compound; symmetry; case; functional; remark; result
quartz (silicon(IV) oxide); No. 154; silicon–oxygen divacancy, charge +1, spin 1/2, about C1 symmetry, nucleus: O with 1 O at 1.32 Å and 1 Si at 1.90 Å, part of the defect and with the most spin; DD-PBE0 on HSE06 geometries; this charge is never the stable one; "isotropic ¹⁷O hyperfine coupling a -73.2 MHz; axial ¹⁷O hyperfine coupling b (A∥ = a + 2b) -93.5 MHz; quadrupole coupling eQVzz/h of ¹⁷O -13.8 MHz; net spin on the atom (in its Voronoi cell) 0.516 electrons"
ferroelectric orthorhombic hafnium dioxide; -; Hf monovacancy, charge -1, spin 1/2, about C1 symmetry, nucleus: O with 1 O at 1.32 Å and 1 Hf at 2.40 Å, part of the defect and with the most spin; r2SCAN on HSE06 geometries; "the state is in doubt; the electron may be partly the host's own; in a test radical the isotropic part was over 25% off the all-electron value"; "isotropic ¹⁷O hyperfine coupling a -83.6 MHz; axial ¹⁷O hyperfine coupling b (A∥ = a + 2b) -101 MHz"